Task: estimate the PBE0-D3(BJ)//ωB97X-D3(BJ) result for the reactant complex of the gas-phase insertion PtCl2(CO)2 + SiH2 → Pt(SiH2Cl)Cl(CO)2 (singlet) (remark: not checked against measurements).
Answer: H − H(separated reactants) at 298 K -83.3 kJ/mol

Q: What does binary-encounter-Bethe (BEB) theory on Hartree-Fock orbitals with an ωB97M-V threshold give for gaseous W(vinyl)F5 (name: pentafluoro(vinyl)tungsten) (remark: not checked against measurements; Hartree-Fock's electronic state may differ from DFT's)?
A: The k$_{iz}$ (Maxwellian, T$_{e}$ = 2 eV) is 8.2e-17 m³/s, the k$_{iz}$ (Maxwellian, T$_{e}$ = 3 eV) is 8.4e-16 m³/s, the k$_{iz}$ (Maxwellian, T$_{e}$ = 5 eV) is 7.3e-15 m³/s and the k$_{iz}$ (Maxwellian, T$_{e}$ = 10 eV) is 5.2e-14 m³/s.

Q: What does HSE06 on r²SCAN geometries give for an In atom (bonded to 6 O; 3.89 Å from the defect) at an O vacancy holding two H (charge +2; as one H on metal and a hydroxyl; the missing O was bonded to 3 In and 1 Zn; nearest metals In at 1.9 Å, In at 2.3 Å, Zn at 2.6 Å, In at 2.8 Å and In at 3.4 Å) in amorphous indium gallium zinc oxide with an atomic ratio of In:Ga:Zn = 10:1:1 (remark: such values missed their lab check, which had only other elements; a learned potential made the glass)?
A: The ¹¹⁵In nuclear quadrupole coupling constant (C_Q) is -208 MHz.

Q: What does LAK on r²SCAN geometries give for a Ga atom (bonded to 4 O at 1.82 to 1.95 Å) in In-Ga-O in the amorphous phase (In:Ga at. ratio 1:1) (quenched structure 1, no defects) (remark: such values missed their lab check; a learned potential made the glass)?
A: The gallium-71 quadrupolar coupling C_Q is -25.3 MHz.